First-principles data

LDA (VWN) predicts that cubic V-Cr compound VCr3 [Fm-3m] (remark: doubtful: it includes the strain energy of another functional's geometry) has an enthalpy of mixing ΔH_mix with respect to pure Im-3m vanadium and Im-3m chromium of -71.89 meV/atom.